Calculated properties

DFT-r2SCAN predicts that MoRu7 in P-6m2, No. 187 has a net magnetic moment μ of 0.00 μB/atom. r²SCAN+rVV10 predicts that PdGeSb2S6 in P-1 has a net magnetic moment μ of 0.00 μB/atom.